Simulation summary

With DFT-r2SCAN, we obtain for a random alloy of Ga0.938Mo0.062P (space group F-43m) an alloy formation energy relative to the end members of 29.0 meV per atom, an alloy interaction parameter of 0.991 eV per shared site, a ρ of 4.19 g/cc and a relative volume of mixing ΔV_mix/V_Vegard of 0.2 %. With DFT-r2SCAN, we obtain for a chemically disordered alloy of Cu₂Hg₀.₇₅Mn₀.₂₅SnS₄ (space group I4̄2m) an alloy formation energy relative to the end members of 1.2 meV per atom, an alloy interaction parameter of 0.049 eV per shared site, a net magnetic spin moment μ_spin of 0.00 μ_B/atom, a ρ of 5.30 g/cc and a relative volume of mixing ΔV_mix/V_Vegard of 0.0 %. Calculations on a chemically disordered alloy of In₀.₁Ga₀.₉TaO₄ (space group P2/c) with DFT-r2SCAN yield an alloy formation energy relative to the end members of 5.6 meV per atom, an alloy interaction parameter of 0.373 eV per shared site, a ρ of 8.22 g/cc and a relative volume of mixing ΔV_mix/V_Vegard of 0.0 %. Calculations on a chemically disordered alloy of Mg₀.₃₇₅Ge₀.₆₂₅Se (space group Pnma) with r²SCAN+rVV10 (remark: The semilocal gap was 0.12 eV narrower at other k-points than at the end members' valleys, so the gap is too wide by about that) yield an alloy formation energy relative to the end members of 57.5 meV per atom, an alloy interaction parameter of 0.491 eV per shared site, a ρ of 5.10 g/cc and a relative volume of mixing ΔV_mix/V_Vegard of -3.0 %. Calculations on a chemically disordered alloy of Nb₅Ge₂.₂₅Ga₀.₇₅ (space group I4/mcm) with DFT-r2SCAN yield an alloy formation energy relative to the end members of -7.0 meV per atom, an alloy interaction parameter of -0.099 eV per shared site, a ρ of 8.46 g/cc and a relative volume of mixing ΔV_mix/V_Vegard of -0.1 %. Calculations on a chemically disordered alloy of Pt₀.₇₄₆Au₀.₂₅₄ (space group Fm3̄m) with DFT-r2SCAN yield an alloy formation energy relative to the end members of 45.7 meV per atom, an alloy interaction parameter of 0.241 eV per shared site, a ρ of 20.54 g/cc and a relative volume of mixing ΔV_mix/V_Vegard of -0.2 %. Calculations on a chemically disordered alloy of In₃Sc₃WO₁₂ (space group R3̄) with DFT-r2SCAN yield an alloy formation energy relative to the end members of 15.5 meV per atom, an alloy interaction parameter of 0.196 eV per shared site, a ρ of 6.31 g/cc and a relative volume of mixing ΔV_mix/V_Vegard of 0.2 %. Calculations on a chemically disordered alloy of CdSiP₀.₇₅As₁.₂₅ (space group I4̄2d) with DFT-r2SCAN yield an alloy formation energy relative to the end members of 5.2 meV per atom, an alloy interaction parameter of 0.044 eV per shared site, a ρ of 4.67 g/cc and a relative volume of mixing ΔV_mix/V_Vegard of -0.1 %. With DFT-r2SCAN, we obtain for a chemically disordered alloy of Mo₀.₂₅Nb₀.₇₅ (space group Im3̄m) an alloy formation energy relative to the end members of -50.5 meV per atom, an alloy interaction parameter of -0.269 eV per shared site, a ρ of 8.98 g/cc and a relative volume of mixing ΔV_mix/V_Vegard of -0.4 %. With DFT-r2SCAN, we obtain for a chemically disordered alloy of ScPt₀.₅Co₀.₅Si (space group Pnma) an alloy formation energy relative to the end members of 20.2 meV per atom, an alloy interaction parameter of 0.242 eV per shared site, a ρ of 7.12 g/cc and a relative volume of mixing ΔV_mix/V_Vegard of 0.3 %. Calculations on a random alloy of Pt2Si2.25Sn0.75 (space group P63/mmc) with DFT-r2SCAN (remark: The cell didn't keep the structure that is given, since its atoms lie 0.34 Å (rms) from their sites, so its values are those of a distorted form) yield an alloy formation energy relative to the end members of 43.8 meV per atom, an alloy interaction parameter of 0.390 eV per shared site, a ρ of 10.29 g/cc and a relative volume of mixing ΔV_mix/V_Vegard of 1.8 %. With DFT-r2SCAN, we obtain for a chemically disordered alloy of ZnGeP₁.₅As₀.₅ (space group I4̄2d) an alloy formation energy relative to the end members of 4.5 meV per atom, an alloy interaction parameter of 0.048 eV per shared site, a ρ of 4.49 g/cc and a relative volume of mixing ΔV_mix/V_Vegard of -0.1 %. Calculations on a chemically disordered alloy of Mo₂.₂₅V₀.₇₅Si (space group Pm3̄n) with DFT-r2SCAN yield an alloy formation energy relative to the end members of -48.8 meV per atom, an alloy interaction parameter of -0.347 eV per shared site, a net magnetic spin moment μ_spin of 0.00 μ_B/atom, a ρ of 8.30 g/cc and a relative volume of mixing ΔV_mix/V_Vegard of 0.0 %. With DFT-r2SCAN, we obtain for a random alloy of Cr1.5Fe0.5B (space group I4/mcm) an alloy formation energy relative to the end members of 42.5 meV per atom, an alloy interaction parameter of 0.340 eV per shared site, a net magnetic spin moment μ_spin of 0.35 μ_B/atom, a ρ of 7.02 g/cc and a relative volume of mixing ΔV_mix/V_Vegard of -0.1 %. With DFT-r2SCAN, we obtain for a chemically disordered alloy of Cu₂Zn₀.₂₅Mn₀.₇₅SiSe₄ (space group Pmn2₁) an alloy formation energy relative to the end members of 0.4 meV per atom, an alloy interaction parameter of 0.015 eV per shared site, a net magnetic spin moment μ_spin of 0.00 μ_B/atom, a ρ of 5.09 g/cc and a relative volume of mixing ΔV_mix/V_Vegard of -0.1 %. With r²SCAN+rVV10, we obtain for a chemically disordered alloy of Si₀.₁₂₁Sn₀.₈₇₉Se₂ (space group P3̄m1) an alloy formation energy relative to the end members of 12.0 meV per atom, an alloy interaction parameter of 0.339 eV per shared site, a ρ of 5.70 g/cc and a relative volume of mixing ΔV_mix/V_Vegard of 0.2 %. With r²SCAN+rVV10, we obtain for a chemically disordered alloy of B₀.₀₂₂In₀.₉₇₈As (space group F4̄3m) an alloy formation energy relative to the end members of 15.8 meV per atom, an alloy interaction parameter of 1.456 eV per shared site, a ρ of 5.62 g/cc and a relative volume of mixing ΔV_mix/V_Vegard of -0.1 %. Calculations on a chemically disordered alloy of MnRh₀.₇₅Ir₀.₂₅ (space group Pm3̄m) with DFT-r2SCAN yield an alloy formation energy relative to the end members of 22.1 meV per atom, an alloy interaction parameter of 0.235 eV per shared site, a ρ of 10.72 g/cc and a relative volume of mixing ΔV_mix/V_Vegard of 0.2 %. Calculations on a chemically disordered alloy of Cu₀.₅Ni₀.₅Nb₂O₆ (space group Pbcn) with r²SCAN+U yield an alloy formation energy relative to the end members of 2.2 meV per atom, an alloy interaction parameter of 0.080 eV per shared site, a net magnetic spin moment μ_spin of 0.17 μ_B/atom, a ρ of 5.62 g/cc and a relative volume of mixing ΔV_mix/V_Vegard of -0.1 %. Calculations on a chemically disordered alloy of Cd₀.₁₂₅Ge₀.₈₇₅Se (space group Pnma) with r²SCAN+rVV10 (remark: The cell didn't keep the structure that is given, since its atoms moved up to 1.0 Å from their sites, the atoms of one kind of site moved 0.71 Å together and it was strained by 10%, so its values are those of a distorted form) yield an alloy formation energy relative to the end members of 26.0 meV per atom, an alloy interaction parameter of 0.476 eV per shared site, a ρ of 5.39 g/cc and a relative volume of mixing ΔV_mix/V_Vegard of 0.7 %. With r²SCAN+rVV10, we obtain for a chemically disordered alloy of Mn₀.₁₂₅V₁.₈₇₅O₅ (space group Pmmn) an alloy formation energy relative to the end members of 2.4 meV per atom, an alloy interaction parameter of 0.141 eV per shared site, a net magnetic spin moment μ_spin of 0.04 μ_B/atom, a ρ of 3.51 g/cc and a relative volume of mixing ΔV_mix/V_Vegard of 0.0 %. With r²SCAN+rVV10, we obtain for a chemically disordered alloy of Zn₀.₅₁₁Mg₀.₄₈₉Te (space group F4̄3m) an alloy formation energy relative to the end members of 16.6 meV per atom, an alloy interaction parameter of 0.133 eV per shared site, a ρ of 4.69 g/cc and a relative volume of mixing ΔV_mix/V_Vegard of 0.0 %. With DFT-r2SCAN, we obtain for a chemically disordered alloy of Zn₀.₅Mn₀.₅Pd (space group P4/mmm) an alloy formation energy relative to the end members of 13.3 meV per atom, an alloy interaction parameter of 0.106 eV per shared site, a net magnetic spin moment μ_spin of 0.00 μ_B/atom, a ρ of 9.63 g/cc and a relative volume of mixing ΔV_mix/V_Vegard of 0.4 %. With DFT-r2SCAN, we obtain for a chemically disordered alloy of Ba₀.₈Sr₂.₂V₂O₈ (space group R3̄m) (remark: The cell didn't keep the structure that is given, since the atoms of one kind of site moved 0.18 Å together, so its values are those of a distorted form) an alloy formation energy relative to the end members of 5.6 meV per atom, an alloy interaction parameter of 0.125 eV per shared site, a ρ of 4.66 g/cc and a relative volume of mixing ΔV_mix/V_Vegard of 0.4 %.